First-principles data

| formula | space group | case | theory | ytterbium heat of solution [eV] | enthalpy of solution of Yb at saturation [eV] | volume change per Yb solute atom [Å³] |
|---|---|---|---|---|---|---|
| tetragonal Hf4ZrC5 | I4/m | dilute Yb dopant | r²SCAN | 0.22 | 0.80 | 2.3 |